amorphous SiO2 with 4.1 OH per nm², carrying the product of O-H* + Ru(dmpd)2 → O-Ru(dmpd)* + Hdmpd, reaction Ru(dmpd)* + H2 → RuH(dmpd)* + H* (with that H on an atom that held the fragment), supercell area 1.45 nm², p_gas = 10 Pa / transition-state theory on r²SCAN+rVV10 (remark: not checked against measurements; one patch of a glass that a learned potential made; the precursor's own reaction is doubtful; the product can fall back, so it assumes a further step that takes 1 s; the slab has a lower form) / log10 of the net rate per site in s⁻¹, ignoring competing reactions (150 °C) -10.4 / log10 of the net rate per site in s⁻¹, ignoring competing reactions (250 °C) -10.5 / log10 of the net rate per site in s⁻¹, ignoring competing reactions (350 °C) -10.5 / log10 of the net rate per site in s⁻¹, ignoring competing reactions (450 °C) -10.5
amorphous HfO2 with 6.7 OH per nm², reaction OH* + aniline → NHPh* + H2O, 1.19 nm² cell, gas at 10 Pa / transition-state theory on optB88-vdW//r²SCAN+rVV10 (remark: r2SCAN+rVV10 missed its lab check on sticking probabilities; one patch of a glass that a learned potential made) / log10 of the net rate per site in s⁻¹, ignoring competing reactions (150 °C) -1.9 / log10 of the net rate per site in s⁻¹, ignoring competing reactions (250 °C) 0.3 / log10 of the net rate per site in s⁻¹, ignoring competing reactions (350 °C) 0.7 / log10 of the net rate per site in s⁻¹, ignoring competing reactions (450 °C) 0.9